Computed values

## Ge$_4$Sr$_3$Zn$_2$ in C2/m
r2SCAN results
single-crystal elastic constant C46: -8.6 GPa

## CsTlTiCl6 in P312
r2SCAN+rVV10 results
m$_h$* (ab plane): 4.6 m₀
hole effective mass along c: 18 m₀

## MgTiPtZn in F-43m
r2SCAN results
absorption cross section per unit volume of a small sphere in water from 400 to 700 nm: 18 μm²/μm³
absorption cross section per unit volume of a small sphere in water from 700 to 1350 nm: 3.5 μm²/μm³

## Ba2Pu3O8 in C2/m
r2SCAN results
electron effective mass for density of states calculations: 15 m₀
300 K effective density of conduction-band states N$_C$: 1.5e+21 cm^-3
energy difference from the first conduction band to the next with the same spin: 0.03 eV
energy of the opposite-spin conduction band minimum above the CBM: 1.10 eV
hole mass: 3.4 m₀
hole density-of-states effective mass: 4.7 m₀